GGA-PBEsol gives the band of the rock of BH2 bonded to two Ge (one mode per cell) at the reacting site after the step BH3(g) + H* → BH2* + H2(g) (at a surface Ge atom next to Ge) on H-terminated Si(001)-(2×1) (lateral cell size 2.4 nm²) (remark: not checked against measurements; the product may have lower forms; rough, from few k-points) an IR band intensity per simulation cell (sum over both field directions parallel to the surface) of 490 km/mol.